Y2GeSbS2 in No. 115
functional: PBEsol
volume per atom: 21.4 Å3/atom

Tl2BaBr4 in No. 59
functional: r²SCAN+rVV10
volume per atom: 33.7 Å3/atom

AgFeSe2 in Pmc21
functional: r2SCAN
volume per atom: 24.0 Å3/atom

Pb2ScSbO6 in No. 149
functional: HSE06
volume per atom: 23.3 Å3/atom

orthorhombic ZnSnN2 in No. 33
functional: r2SCAN
volume per atom: 13.5 Å3/atom

Na2BiSbS4 in P2/m
functional: r2SCAN
volume per atom: 23.4 Å3/atom

NOBrF6 in No. 1
functional: r²SCAN+D4
volume per atom: 14.8 Å3/atom

YRhB2 in No. 62
functional: r2SCAN
volume per atom: 12.6 Å3/atom

CaIr2Si2 in No. 139
functional: r2SCAN
volume per atom: 16.6 Å3/atom

Na2ZnAlH2 in R3m
functional: r2SCAN
volume per atom: 17.3 Å3/atom

La2Ge2I in P63/mmc
functional: r²SCAN+rVV10
volume per atom: 28.7 Å3/atom

Cu2SnBr6 in No. 148
functional: optB86b-vdW
volume per atom: 27.2 Å3/atom